B3LYP-D4/C-PCM with 12 explicit outer waters run on [Fe(C3H2O4)(OH)(H2O)3]⁻ anion in water, octahedral, quintet, ligand bound by 2 carboxyl O; ligand, in any protonation state: malonate finished: dav(Fe–O_carboxyl) = 2.118 angstrom, Fe–O(H) bond length (avg.) = 2.041 angstrom, average Fe–OH₂ bond length = 2.258 angstrom, number of hydrogen bonds accepted from the solute by outer-shell water molecules = 6, hydrogen-bond number NHB (donor: outer waters, acceptor: solute) = 8
B3LYP-D4/C-PCM with 12 explicit outer waters run on aqueous [Fe(C2H3O2)2(H2O)4] complex, octahedral, quintet, ligand bound by 2 carboxyl O; ligand, in any protonation state: acetate finished: dav(Fe–O_carboxyl) = 2.128 angstrom, average Fe–OH₂ bond length = 2.192 angstrom, number of hydrogen bonds accepted from the solute by outer-shell water molecules = 6, hydrogen-bond number NHB (donor: outer waters, acceptor: solute) = 6